DFT results

crystal, space group, theory, bulk modulus [GPa]
As4Ca2HfTa, P2/m, r2SCAN, 85
FeNi4Pt3, Immm, r2SCAN, 227